Simulation summary

cubic Li4YLu3Pt4Ge4 (space group P-43m) was studied in HSE06, where its energy of mixing ΔE_mix (reference states: LiLuPtGe and LiYPtGe, both in space group F-43m) equals 0.13 meV atom⁻¹.